Calculated properties

| Formula | Symmetry | Theory | Remark | Energy of mixing from SrAgZn and SrCuZn in the P-62m structure [meV/atom] |
|---|---|---|---|---|
| Sr6Cu5AgZn6 | P-6, #174 | HSE12s | doubtful: it includes the strain energy of another functional's geometry | -0.095 |